Formula & Space group & Method & Lowest optical-branch frequency at the BZ center (negative for an imaginary mode) [cm^-1] \\
\hline
Fr2Na3I5 & C2/m & PET-MAD-S 1.6 (machine-learned potential) & 28.15 \\
In2NY6 & Fm-3m & PET-OMat-S (machine-learned potential) & 59.84 \\
Zn5S4Te & I-4 & PBEsol & 80.12 \\
Co3La3Sb & P6_3/m & PBEsol & -51.40 \\
Cu2GeO3 & Cc & MACE-MPA-0 (machine-learned potential) & 49.33 \\
TaNiGa & P-6m2 & PET-OMat-S (machine-learned potential) & 101.3 \\
AsIn5NP3 & Cm & PET-OMAD-S+D3(BJ) (machine-learned potential) & 41.45 \\
AgAuMgTi & F-43m & EAM (force field) & 102.4 \\